DFT results

wurtzite gallium(III) nitride in #186, defect pair of boron on the gallium site and the gallium self-interstitial (B_Ga–Gaᵢ), lowest-energy configuration for each charge state; r2SCAN meta-GGA (remark: not checked against measurements); lowest principal elastic dipole moment at charge 0 (positive sign: defect expands the lattice): 16.2 eV; intermediate eigenvalue of the elastic dipole tensor in charge state 0 (positive for lattice expansion): 18.6 eV; largest principal value of the elastic dipole tensor in charge state 0 (positive for lattice expansion): 23.3 eV